Calculations on an ordered alloy with N on 1 of 8 P sites in InP (space group F-43m) (neutral In8P7N cell of symmetry F-43m, in shear on (111) along [11-2], other stresses relaxed) with DFT (r2SCAN) (remark: not checked against measurements; earlier instabilities weren't tested) yield a theoretical shear strength at the first true-stress peak of 4.27 GPa, a critical engineering shear strain at the stress peak of 31.5 % and a change in ideal shear strength relative to the pure host of -10.2 %. With DFT (PBEsol), we obtain for cubic CdTe (space group F-43m) (in shear on (001) along [100], other stresses relaxed) (remark: the same calculation in r2SCAN missed its lab check) a theoretical shear strength at the first true-stress peak of 4.82 GPa. With HSE06 on r2SCAN geometries, we obtain for trigonal Si3N4 (space group P31c) (α-Si3N4-type structure, in shear on (0001) along [11-20], other stresses relaxed) (remark: the same calculation in r2SCAN missed its lab check; the indices depend on the axes' setting, which may be turned 180° about c from the usual one) a τ_ideal (est. at r2SCAN γ_peak) of 47.7 GPa. With DFT (PBEsol), we obtain for tetragonal Pt2Si (space group I4/mmm) (in shear on (011) along [100], other stresses relaxed) (remark: the same calculation in r2SCAN missed its lab check; the crystal gives way abruptly) a theoretical shear strength at the first true-stress peak of 8.53 GPa. Calculations on cubic Al3Sc (space group Pm-3m) (L12 structure, in shear on (110) along [1-10], other stresses relaxed) with DFT (PBEsol) (remark: the same calculation in r2SCAN missed its lab check) yield a theoretical shear strength at the first true-stress peak of 9.59 GPa.